Formula, Space group, Theory, Remark, m_e* [mₑ]
ordered AlP0.25As0.75, "P-4m2, no. 115", r2SCAN-L, -, 0.33
GaCaH5, "F-43m, no. 216", MS2, -, 0.44
ZrHf2S4Se2, "P3m1, no. 156", vdW-DF-cx, -, 0.50
CaAgSeBr, R-3m, r2SCAN+D3(BJ), -, 0.36
BiLiRbCs, "P2_1/m, no. 11", DFT-r2SCAN, -, 0.17
SrCaMgSe3, C2/c, DFT-r2SCAN, doubtful, 0.41
RbBrF2, "P6_3/mmc, no. 194", DFT-r2SCAN, -, 1.14
Au2HgSiSSe3, Cm, BEEF-vdW, doubtful, 0.37
ordered AlP0.4As0.6, "Imm2, no. 44", DFT-PBEsol, doubtful, 0.33
MgSb2, "I4_122, no. 98", DFT-r2SCAN, -, 0.22
ordered Cd0.25Hg0.5Zn0.25Te, "Amm2, no. 38", DFT-r2SCAN, -, 0.03
PbRa2BaF8, "P4/mmm, no. 123", DFT-r2SCAN, -, 0.99
K2SnPbF6, Pm, DFT-r2SCAN, doubtful, 0.85
BaHN, "I4mm, no. 107", optB88-vdW, -, 0.31
K2InGaS4, I-4, HLE17, -, 0.56
GdSbO4, "P2/c, no. 13", DFT-r2SCAN, -, 0.43
MgCd4Hg3Se8, P3m1, DFT-r2SCAN, -, 0.05
Ca3Sr3GeO8, "C2/m, no. 12", DFT-PBEsol, -, 0.39
La3O4At, "P4/mmm, no. 123", DFT-PBEsol, -, 0.29
HgNa2Br2Cl2, "Cmmm, no. 65", DFT-PBEsol, -, 0.37
MgCa2S3, "P-3m1, no. 164", WC, -, 0.43
HgAg2O4, "I4_1/a, no. 88", DFT-r2SCAN, doubtful: two programs disagree under PBEsol, 2.32
Ga2SSe2, "Cm, no. 8", DFT-PBEsol, -, 0.14
Cd3ZnSe3Te, Pm, DFT-PBEsol, -, 0.06